| compound | symmetry | case | functional | remark | relative decrease in lattice thermal conductivity κ_L at 300 K [%] | defect-induced thermal resistivity at 300 K [m K/kW] |
|---|---|---|---|---|---|---|
| 4H-CSi | - | Te_C, 1×10²⁰ cm⁻³ defects of charge +2 on quasi-cubic C sites of the 4H lattice, mean over crystal directions, ignoring scattering by free carriers | PBEsol (partly with r2SCAN force constants) + T-matrix and Boltzmann transport | the same calculation in r2SCAN missed its lab check on dopants that give free carriers; the defect's scattering is probably a little low; from a small supercell, whose images affect the defect strongly | 69 | 5.2 |
| zinc-blende InAs | F-43m | P on In's site, charge +2, no free-carrier scattering, 1e20 defects/cm³ | HSE06 (partly with r2SCAN force constants) + T-matrix and Boltzmann transport | the same calculation in r2SCAN missed its lab check on dopants that give free carriers; the defect's scattering is probably a little low | 33 | 18 |
| zinc-blende gallium arsenide | - | substitutional Br on the As site, q = +2, n_def = 1 × 10²⁰ cm⁻³, no scattering by free carriers | r2SCAN + T-matrix and Boltzmann transport | this method missed its lab check on dopants that give free carriers; the defect's scattering is probably a little low | 42 | 17 |
| rutile O2Sn | - | Li_Sn, charge state -3, free-carrier scattering neglected, defect concentration 1 × 10²⁰ cm⁻³, directionally averaged | r2SCAN + T-matrix and Boltzmann transport | this method missed its lab check on dopants that give free carriers; the defect's scattering is probably a little low | 36 | 12 |